First-principles data

LiVS2 (space group R-3m) | r²SCAN | largest atomic moment: 1.66 μB | magnetisation: 0.00 T
HfZrO2F4 (space group Imm2) | r²SCAN | volume: 13.0 Å³ per atom
Li3AgO2 (space group Ibam) | r²SCAN | energy of formation: -1.47 eV per atom
Co3TiO5 (space group C2) | r2SCAN+U | energy of formation: -1.83 eV per atom